First-principles data

Q: What does GGA-PBEsol give for Hg2SeS (No. 115)?
A: The bulk modulus K is 55 GPa.

Q: What does PET-OMAD-S (machine-learned potential) give for PbSnTe2 (No. 166)?
A: The bulk modulus K is 40 GPa.

Task: estimate the GGA-PBEsol result for layered LiRhO2 (-0.8% uniaxial deformation along [11-20]).
Answer: bulk modulus K 132 GPa

Task: estimate the GGA-PBEsol result for NbMoCN (No. 156).
Answer: bulk modulus K 348 GPa

Q: What does GGA-PBEsol give for Y4SbP3 (No. 221)?
A: The bulk modulus K is 82 GPa.

Q: What does DFT-LDA give for TaW2 (No. 139)?
A: The bulk modulus K is 296 GPa.

Q: What does rVV10 give for fcc Tc?
A: The bulk modulus K is 285 GPa.
In experiments on Tc (P63/mmc), the bulk modulus is 281 GPa.

Q: What does MACE-MPA-0 (machine-learned potential) give for AlNbRu2 (No. 123)?
A: The bulk modulus K is 262 GPa.

Q: What does GGA-PBEsol give for SrAlSiH (P3m1)?
A: The bulk modulus K is 55 GPa.

Task: estimate the GGA-PBEsol result for ZB InAs.
Answer: bulk modulus K 56 GPa
Experimentally, InAs (F-43m) has a bulk modulus of 57.2 GPa.

Q: What does GGA-PBEsol give for B3 ZnO (under an applied pressure of 5 GPa)?
A: The bulk modulus K is 169 GPa.
In the lab, ZnO (zincite, P63mc) at ambient pressure shows a bulk modulus of 142.6 GPa (single crystal, 298 K, adiabatic, constant electric field).

Task: estimate the r2SCAN meta-GGA result for TiHfCN (No. 156).
Answer: bulk modulus K 253 GPa